Calculated properties

Formula, System, Method, Remark, σ_DW [mJ/m²]
(100) 180° DW in polar Pca21-phase ZrO2, "-1% biaxial strain ⊥ polar axis, tetragonal motif kept, polar layers shifted half a cell", HSE06 on r2SCAN+rVV10 geometries, not checked against measurements, 372